At the r²SCAN+rVV10 on rescaled r²SCAN geometries level, Cl bound to the N vacancy in Ti2N (space group P4_2/mnm) (Cl neighboring 6 Ti, incl. N vacancy formation, μ_Cl from HCl with H2 as product, μ_N from pure N) (remark: not checked against measurements) shows an energy of solution ΔE_sol (ZPE not included) of 5.10 eV and a solution energy including r2SCAN zero-point energy of 5.13 eV. At the RPBE on rescaled r²SCAN geometries level, N bound to the Ti vacancy in TiSi2 (space group Cmcm) (N with 3 Si and 1 Ti neighbors, incl. vacancy formation, μ_N from NH3 with H2 released, μ_Ti from pure Ti) (remark: not checked against measurements) shows an energy of solution ΔE_sol (ZPE not included) of 3.93 eV and a solution energy including r2SCAN zero-point energy of 3.54 eV. According to hybrid DFT (HSE06), an O vacancy–F complex in the interface region of Al2O3 on the As-terminated (001) surface of GaAs (located 1.8 Å into the amorphous Al2O3 film from interface 1, the upper As-terminated (001) GaAs surface) (remark: one site in one model; includes a wider rearrangement of the stack; its depth differs with its charge; not checked against measurements) has a binding energy of F relative to an interstitial F 5.4 Å into the amorphous Al2O3, EF at the GaAs midgap (positive = bound) of 0.62 eV and a F binding energy (positive if bound) relative to interstitial F 5.4 Å into amorphous Al2O3, Fermi level at the CBM of GaAs of 0.62 eV. At the LAK on r²SCAN geometries level, an O atom (bonded to 3 In and 1 Ga; 2.18 Å from the defect) at an O vacancy (charge +2; the missing O was bonded to 3 In and 1 Ga; nearest metals In at 2.0 Å, In at 2.1 Å, Ga at 2.3 Å, In at 2.5 Å and Ga at 3.3 Å) in amorphous In-Ga mixed oxide with a molar In-to-Ga ratio of 1:1 (remark: such values missed their lab check; a learned potential made the glass) shows a C_Q(¹⁷O) of 2.66 MHz.